DFT results

Hf₀.₅Zr₀.₅O₂ (orthorhombic, (100) orientation) on SiO₂ (amorphous), Hf atom (bonded to 6 O at 2.08 to 2.19 Å; 2.2 Å from the defect's centre; 3.5 Å into the orthorhombic Hf0.5Zr0.5O2 from the interface) at an O vacancy (charge +1; spin moment 1 μB; 4.5 Å into the orthorhombic Hf0.5Zr0.5O2 from the interface) in a stack; PBEsol ΔSCF on HSE06 geometries (remark: atoms' shifts narrowly missed their lab check; one small model of the interface; the alloy is an ordered stand-in; includes a move of the unpaired electrons, which photoemission may not show; the frozen core made Hf's shifts 21% too large in test molecules); Hf 4f final-state shift relative to the mean line of the defect-free orthorhombic Hf₀.₅Zr₀.₅O₂ interior: -0.30 eV
the reaction SiCl2N(CH3)2* → N(CH3)2* + SiCl2* on Ni/Si-terminated NiSi(010) (axes b < a < c); harmonic transition-state theory on r2SCAN+rVV10//rev-vdW-DF2 (remark: the same calculation in rev-vdW-DF2 missed its lab check on barriers); log10 of the forward rate constant in s⁻¹ at 200 °C: 7.9; log10 of the forward rate constant in s⁻¹ at 300 °C: 8.8; log10 of the forward rate constant in s⁻¹ at 400 °C: 9.4; log10 of the reverse rate coefficient in s⁻¹ per surface site at 300 °C, for unit coverages of the reacting species: 4.2
clean InP(110), C atom (in CH3; bonded to 3 H, and to In of the surface) of the adsorbed product of the step InMe3 → InMe2* + Me*, at a coverage of 0.68/nm²; r2SCAN ΔSCF on r2SCAN+rVV10 geometries (remark: its lab check passed, but had no case like this; the product may have lower forms); C 1s binding energy (referenced to the vacuum level of the adsorbate-free surface, calibrated to one measured line): 287.83 eV
GaN with Si₃N₄ films on its polar faces, Si atom (bonded to 4 N at 1.72 to 1.94 Å; 0.0 Å from the defect's centre; 0.6 Å into the amorphous Si3N4 from the interface at the N face (000-1) of GaN) at a Si dangling bond (backed by three N) (charge +1; 0.6 Å into the amorphous Si3N4 from the interface at the N face (000-1) of GaN) in a stack; PBEsol ΔSCF on HSE06 geometries (remark: atoms' shifts narrowly missed their lab check; one small model of the interface; the frozen core made Si's shifts 12% too large in test molecules); Si 2p XPS peak shift toward higher binding energy from the average position inside the amorphous Si₃N₄ before the defect is introduced: 0.71 eV; initial-state component of the Si 2p binding-energy shift, referenced to the average peak position inside the pristine a-Si₃N₄: 0.91 eV; Si 2p final-state shift, referenced to the mean peak position in the interior of the pristine amorphous Si₃N₄: -0.20 eV